Calculations on the SnS monolayer (SnS structure type) (at +2% biaxial strain, in a form that is relaxed from a start with the two planes slid opposite ways, and the metals close together between the chalcogens, on the polar form's lattice) with r2SCAN+rVV10 (remark: not checked against measurements) yield a total energy with respect to the polar structure of 337.21 meV per 4-atom cell.
Calculations on a SnS-type SnSiSeTe monolayer with Si and Se on top and Sn and Te on the bottom (with the polar displacement turned along the zigzag axis, on the polar form's lattice) with DFT (LDA) (remark: not checked against measurements; the gap closes away from the polar form, so it's sensitive to the k-mesh) yield a total energy with respect to the polar structure of 213.21 meV per 4-atom cell.
With DFT (LDA), we obtain for a monolayer of SiS isostructural with SnS (paraelectric phase, fully relaxed) (remark: not checked against measurements; the gap closes away from the polar form, so it's sensitive to the k-mesh; the gap closes, so it's sensitive to the k-mesh) a total energy with respect to the polar structure of 164.96 meV per 4-atom cell.
With DFT (r2SCAN), we obtain for the SnS-type monolayer Pb2SeTe with Pb and Se in the upper half and Pb and Te in the lower half (polar distortion along the in-plane diagonal, lattice fully optimized) (remark: not checked against measurements) a total energy with respect to the polar structure of 3.93 meV per 4-atom cell.